Simulation summary

Crystal & Space group & System & Method & Average nearest-neighbor distance ⟨dNN⟩ [Å] & Film thickness measured between the outermost atomic centers [Å] & Shortest interatomic distance [Å] \\
\hline
ordered Hf0.5Ti0.5S2 & P21, #4 & (001) facet, 12.2-Å-thick slab & DFT-HSE06 & 2.413 & 11.50 & 2.322 \\